ωB97M-V//r2SCAN+rVV10 predicts that the reaction Hf(OCH3)2* + F* + CH3OH(g) → Hf(OCH3)3* + HF(g) at a top Hf atom (originally bonded to 6 F) on HfF4(-111) (1.78 nm² cell) (remark: not checked against measurements; a state may be metastable) has a reaction energy of the ligand's uptake of 0.27 eV.

ωB97M-V//r2SCAN+rVV10 predicts that the reaction Zr(acac)* + F* + Sn(acac)2(g) → Zr(acac)2* + SnF(acac)(g) at a top Zr atom (originally bonded to 6 F; already out on the surface, 6.4 Å from its lattice site) on fluorinated monoclinic ZrO2(-111) surface at a F coverage of 18.0 nm⁻² (in a rebuilt form of the surface, 1.33 nm² cell) (remark: not checked against measurements; includes a rearrangement of the surface; the last uptake includes an O atom's return to its site; the surface has many rebuilt forms, and lower ones may exist; the surface is metastable, as it has a lower form) has a reaction energy of the ligand's uptake of -0.99 eV.